Calculations on MgZn2F6 (space group P-31m) with r²SCAN yield an energy of formation of -2.99 eV/atom.
Calculations on Mg4MnSe4Te (space group I-4) with PET-OMat-S (machine-learned potential) yield an energy of formation of -1.00 eV/atom.
With LDA, we obtain for Au2Ag6Sb (space group Immm) (remark: doubtful: it includes the strain energy of another functional's geometry) an energy of formation of 0.04 eV/atom.
Calculations on ZrPtS3Se (space group Pm) with SCAN+rVV10 yield an energy of formation of -1.09 eV/atom.
Calculations on Ge3Sc2Se2Te4 (space group R3m) with r2SCAN+rVV10 yield an energy of formation of -0.67 eV/atom.
With r²SCAN, we obtain for V3Mo2 (space group R-3m) an energy of formation of -0.12 eV/atom.
Calculations on CsCdCO3F (space group P-6m2) with r²SCAN yield an energy of formation of -1.85 eV/atom.
Calculations on ZrPd2Co (space group P4/mmm) with LDA yield an energy of formation of -0.59 eV/atom.
Calculations on In2Zr2Se3S3 (space group Pm) with r²SCAN yield an energy of formation of -1.07 eV/atom.
With LDA, we obtain for Tl2MnFCl3 (space group Immm) (remark: not the ground state; doubtful: it includes the strain energy of another functional's geometry) an energy of formation of -1.25 eV/atom.
Calculations on Sr2MgO2I2 (space group C2/m) with MACE-MPA-0 (machine-learned potential) yield an energy of formation of -2.32 eV/atom.
With rev-vdW-DF2, we obtain for NbOBr2 (space group C2/m) an energy of formation of -1.84 eV/atom.